Computed values

[r²SCAN-L] intermetallic CrIr2Rh [No. 40]: theoretical bandgap = 0.00 eV
[r2SCAN meta-GGA] Co2PdSi2 (cobalt palladium silicide) [No. 127], (100) surface plane, t_film = 6.6 Å: mean nearest-neighbour (NN) spacing = 2.362 Å, film thickness t from the outermost nuclear positions = 5.220 Å, shortest nearest-neighbor distance = 2.326 Å
[DFT-LDA] HfZrTaS6 [Cm]: mean density of states in a window of roughly ±0.2 eV centred on EF = 0.331 states/eV per atom
[HSE06 hybrid DFT] ordered PbS0.5Se0.5 [No. 141], (110) surface plane, t_film = 6.4 Å (remark: doubtful: it includes the strain energy of another functional's geometry): surface energy γ = 0.57 J m-2